1. CaZnIn (P31m), Ga substituting for Zn, 1 in 9: r²SCAN+rVV10 mean density of states in a window of roughly ±0.4 eV centred on EF 0.496 states/eV per atom
2. cubic NbNiCuAl(110) surface (#216), 10.6 Å thick: HSE12 mean density of states in a window of roughly ±0.2 eV centred on EF 0.210 states/eV per atom